1. Bi1 Na2 O6 Ta1 in P4/mmm, No. 123, +2% strain applied along the [100] axis: MACE-MPA-0 (machine-learned potential) energy relative to the unstrained cell 4.705 meV/atom, uniaxial stress, positive in tension 5.332 GPa
2. Cu2 Mg1 in I4/mmm, No. 139: GGA-PBE (remark: doubtful) lattice constant c 8.873 Å, longest distance from Cu to its first shell of neighbours 3.200 Å
3. lithium hydroxide (LiOH) in P4/nmm, No. 129, uniaxial ε_[110] = -2.4%, ε⊥ = 0: PBEsol+D3(BJ)-ATM energy relative to the unstrained cell 1.317 meV/atom, uniaxial stress, positive in tension -2.170 GPa
4. Cd1 S1 Se1 Zn1 in Pm, No. 6, +2% strain applied along the [010] axis: r2SCAN meta-GGA lattice constant a 7.038 Å, lattice constant b 4.134 Å, lattice constant c 7.046 Å, density 4.969 g/cm³, mean distance to the nearest neighbour 2.436 Å, shortest distance from Cd to its first shell of neighbours 2.535 Å
5. K1 Na1 Nb2 O6 in R3, No. 146: MACE-MPA-0 (machine-learned potential) elastic constant C11 181.1 GPa, elastic constant C12 74.29 GPa, elastic constant C13 52.72 GPa, elastic constant C33 179.8 GPa, elastic constant C44 -3.89 GPa
6. rhombohedral Bi in R-3m, at 3 GPa: r2SCAN+rVV10 (remark: doubtful) density of states within about 0.2 eV of the Fermi level 0.046 states/eV per atom
7. Mg6 Se7 Zn1 in R-3m, No. 166: mBJ electron effective mass 0.38 m_e
8. Bi1 O6 Pb2 Ta1 in P4/mmm, No. 123: r2SCAN meta-GGA density 9.798 g/cm³, mean distance to the nearest neighbour 2.229 Å, lattice constant a 4.236 Å, lattice constant c 8.504 Å, mean distance from the Pb site to its 12 nearest neighbours 3.003 Å